Simulation summary

With transition-state theory on rev-vdW-DF2//r2SCAN+rVV10, we obtain for the reaction O-H* + Hf(NMe2)4 → O-Hf(NMe2)3* + HNMe2 (Hf(NMe2)4 = tetrakis(dimethylamido)hafnium) at a full inhibitor layer of butylphosphonic acid (bound by BuPO3H2 + OH* → PC4H10O3* + H2O; 3.4 per nm²), less one molecule per cell, on amorphous SiO2 with 4.1×10¹⁴ OH/cm² (1.45 nm² cell, gas at 10 Pa) (remark: not checked against measurements; a higher saddle may lie on the way; an unconfirmed saddle; one patch of a glass that a learned potential made; the slab has a lower form; with estimated vibrations) a log10[k(250 °C)/s⁻¹] for the adsorbed precursor state reacting of 7.3.